First-principles data

r2SCAN+rVV10 run on monolayer In2Se3 with the α-In2Se3-type structure, uniform polarization reversal at fixed lattice, starting with the fourfold metal below and sixfold above, s is the path length over all atoms (remark: not checked against measurements) finished: energy relative to the start at s = 0.27 Å = 3.6 meV per 5-atom cell, energy relative to the start at s = 0.55 Å = 12.5 meV per 5-atom cell, energy relative to the start at s = 0.83 Å = 23.6 meV per 5-atom cell, energy relative to the start at s = 1.12 Å = 32.8 meV per 5-atom cell, energy relative to the start at s = 1.41 Å = 36.1 meV per 5-atom cell, energy relative to the start at s = 1.69 Å = 33.2 meV per 5-atom cell